DFT results

| Compound | Symmetry | Case | Method | Remark | Result | measured |
|---|---|---|---|---|---|---|
| (110)-oriented chalcopyrite lithium gallium selenide surface | - | slab thickness = 10.4 Å | r2SCAN | - | electron affinity 3.45 eV | - |
| (11-20)-oriented ordered Sc0.5Al0.5N surface | R3m, #160 | slab thickness = 9.8 Å | r2SCAN | - | electron affinity 1.95 eV | - |
| Fe3RuZn2Ge2 | I4mm, #107 | - | PBE | - | formation energy 0.04 eV/atom | - |
| (001)-oriented ordered Sc0.5In0.5N surface | I4_1/amd, #141 | slab thickness = 4.5 Å | PBEsol | - | surface energy 1.08 J/m2 | - |
| Cd3S2Se | Cm | P substituting for Se (site 1 of 2), 1 in 6 | PBE | doubtful: it includes the strain energy of another functional's geometry | substitution energy 2.15 eV | - |
| GST | Cm, #8 | - | r2SCAN | - | formation energy -0.05 eV/atom | Ge2Sb2Te5 (layered tetradymite-like, P-3m1): formation enthalpy = -96.16 kJ/mol, or -0.1107 eV/atom (298 K, silver-saturated, extrapolated from 455-505 K, EMF of galvanic cells) |
| ScNi3 | Pm-3m, #221 | - | PBEsol | - | lattice constant a 3.655 Å | - |
| (100)-oriented AlNO4 surface | P2_1, #4 | slab thickness = 11.6 Å | PBEsol | - | surface energy -0.54 J/m2 | - |